Calculated properties

| Compound | Case | Method | Remark | Zr 3d5/2 core-level binding energy (CLBE, from the surface's pre-adsorption vacuum level, aligned to one measured peak) [eV] |
|---|---|---|---|---|
| hydroxylated anatase TiO<sub>2</sub>(001) surface (4.7 terminal OH/nm²) | Zr atom (bonded to 4 Cl, and to 3 O of the surface) of intact adsorbed ZrCl4, adsorbate coverage of 0.78 per nm² | PBEsol ΔSCF on r2SCAN+rVV10 geometries | its lab check passed, but had no case like this; the real surface's full reconstruction is left out; its calibration, in a metal, may not carry over; less sure for a transition metal in a compound | 187.38 |